First-principles data

Ta3Ti3C4N2 (space group P4mm) by DFT-LDA (remark: doubtful: it includes the strain energy of another functional's geometry) -> formation energy -1.16 eV/atom
GaZnScGe (space group Pmmm) by DFT (r2SCAN) -> formation energy -0.45 eV/atom
HfGeO4 (space group Cmmm) by SevenNet-0 (machine-learned potential) -> formation energy -2.56 eV/atom
CuY3Mg3Si2 (space group P-62m) by DFT-LDA (remark: doubtful: it includes the strain energy of another functional's geometry) -> formation energy -0.55 eV/atom
CuScSSe (space group C2/m) by optB88-vdW (remark: doubtful: it includes the strain energy of another functional's geometry) -> formation energy -1.32 eV/atom
Cu4InMg (space group F-43m) by MS-B86bl -> formation energy -0.14 eV/atom
RhPSe (space group P213) by DFT (r2SCAN) -> formation energy -0.74 eV/atom
ZnPbSSe (space group P3m1) by PET-OMat-S (machine-learned potential) -> formation energy -0.59 eV/atom
ZnW2Si3 (space group P4mm) by DFT-LDA -> formation energy -0.14 eV/atom
TiCu2Ag (space group I-4m2) by PET-OMat-S (machine-learned potential) -> formation energy 0.04 eV/atom
SnZrSi2O7 (space group C2) by DFT-LDA (remark: doubtful: it includes the strain energy of another functional's geometry) -> formation energy -3.00 eV/atom
ZnTi2Mo (space group P4/mmm) by DFT (PBEsol) -> formation energy -0.22 eV/atom
BaMg3O4 (space group Cmmm) by r2SCAN+rVV10 (remark: doubtful: it includes the strain energy of another functional's geometry) -> formation energy -2.61 eV/atom
SrHfIrAl (space group F-43m) by PET-OMat-S (machine-learned potential) -> formation energy -0.10 eV/atom
Bi2PdLa (space group P4/nmm) by vdW-DF-cx (remark: doubtful: it includes the strain energy of another functional's geometry) -> formation energy -0.75 eV/atom
LaAgSb (space group P63/mmc) by MACE-MPA-0 (machine-learned potential) -> formation energy -0.75 eV/atom
ZnMg2SSeTe (space group C2) by DFT (PBEsol) -> formation energy -0.95 eV/atom
SrCaAl4Pt2Pb2 (space group Amm2) by DFT (r2SCAN) -> formation energy -0.72 eV/atom
CdB2TiO6 (space group R-3) by r2SCAN+rVV10 -> formation energy -2.63 eV/atom
TlIrNbLi (space group F-43m) by DFT (r2SCAN) -> formation energy -0.26 eV/atom
TiW4Ta3 (space group Pmm2) by DFT (r2SCAN) -> formation energy 0.08 eV/atom
SnNa2GeTe4 (space group Fmm2) by optB88-vdW -> formation energy -0.41 eV/atom
Sc3Ir2Cu (space group Cmmm) by r2SCAN+rVV10 -> formation energy -0.85 eV/atom
MoTi2Si (space group P42/mmc) by PET-OMAD-S (machine-learned potential) -> formation energy -0.52 eV/atom